DFT results

SiH(NMe2)3 adsorbed on W(110), with half a layer of O in threefold hollows (2×1), coverage 0.88 per nm², reacted: split into SiC6H18N3 (on O) and H (on W), 1 Si-H bond opened
functional: r²SCAN+rVV10
remark: not checked against measurements; other products may be lower
reactive adsorption energy from the gas (negative if exothermic): -2.03 eV

interstitial O at the Σ5 (310)[001] symmetric tilt grain boundary in bcc Mo, O at one atom per 0.31 nm² of GB, loading along the GB normal at 0 K, no Poisson relaxation, 52-site bicrystal cell, narrowest dimension 5.2 Å, GB separation 13 Å, strain from clean bicrystal length L$_{0}$, σ > 0 in tension
functional: RPBE
normal stress at 14.25% strain: 22.6 GPa

amorphous In-Zn-O with In:Zn = 1:1, O atom (bonded to 2 In and 1 Zn at 1.95 to 2.15 Å), pristine structure from quench run 5
functional: r²SCAN with semicore states
remark: such values missed their lab check; a learned potential made the glass
¹⁷O NMR quadrupolar coupling parameter C_Q: 2.92 MHz

interstitial H defect in the near-interface region of an amorphous Al$_{2}$O$_{3}$/bixbyite In$_{2}$O$_{3}$(001) stack, bixbyite In$_{2}$O$_{3}$, d = 2.1 Å from interface 1, coordinated by 1 O for q = +1 and by 1 In for q = -1
functional: HSE06
remark: one site in one model; its depth differs with its charge
total spin magnetization in charge state +1: 0.00 μB
distance from the H atom to its nearest bonded neighbor, O, in the +1 charge state: 0.976 Å
IAO partial charge on H (charge state +1): 0.36 e